Compound & Symmetry & Case & Method & Remark & Result \\
\hline
ordered In0.5GaAl0.5O3 & Cm & Co dopant on a Ga site (Co_Ga) (site 1 of 2), 1 out of 6 & HSE03 & - & calculated gap between the highest occupied and lowest unoccupied levels 2.893 eV; total magnetization of the cell 4 μB; maximum spin magnetic moment on a single atom 2.905 μB \\
TaVSb2O10 & Cm & - & GGA-PBEsol & doubtful & electron effective mass 0.68 m_e \\
Bi4Sb2Te9 & Cm & sheet, 1L & r2SCAN+D4 & doubtful & valence band maximum below the vacuum level 5.29 eV \\
ordered ZrNCl0.5Br0.5 & R3m & - & LDA & - & direction-averaged hole mass mh (harmonic mean) 0.968 m_e \\
ordered In0.5Ga0.5P0.5As0.5 & P3m1 & neutral Ga-on-In antisite defect (Ga_In), 36-atom simulation cell, with respect to the elemental phases & GGA-PBE & - & formation enthalpy -0.28 eV \\
MoSeTe & P-6m2 & neutral Mo vacancy (next to 6 Se), 24-atom cell, from the pure elements & rev-vdW-DF2 & - & formation enthalpy 4.89 eV \\
GaAl2PAs2 & P3m1 & neutral vacant Ga site (Va_Ga), simulation box of 24 atoms & GGA-PBEsol & - & mean radial displacement of the defect's first coordination shell (positive outward) -0.168 Å; greatest distance moved by any host atom 0.187 Å \\
tungsten(111) surface & Im-3m & t_film = 14.6 Å & r2SCAN+rVV10 & - & DOS within ~0.2 eV of EF 0.392 states/eV per atom \\